First-principles data

r2SCAN meta-GGA run on cubic GaAs, Si_As-Se_As pair, net charge 0 e finished: Bader charge of Ga (one atom 1.5 Å from the defect's centre) = 0.51 e, Bader charge of Ga (mean over 2 atoms 3.1 Å from the defect's centre) = 0.50 e, Bader charge of Ga (mean over 2 atoms 3.2 Å from the defect's centre) = 0.71 e, Bader charge of As (mean over 2 atoms 3.5 Å from the defect's centre) = -0.66 e, Bader charge of Ga (one atom 4.2 Å from the defect's centre) = 0.50 e, Bader charge of Ga (one atom 4.3 Å from the defect's centre) = 0.72 e
r²SCAN on r²SCAN+rVV10 geometries run on clean (10-10) surface of GaN, surface Ga atom (bonded to 3 N, and to N of the adsorbate; level with the adsorbate-free surface's top heavy atom) beside intact adsorbed SiH3(NiPr2), surface coverage 1.01 nm⁻² (remark: at best metastable, as a reacted form is lower) finished: Bader charge of Ga (ground state) = 1.57 e, Bader charge of Ga (with the core hole, counting its charge) = 1.84 e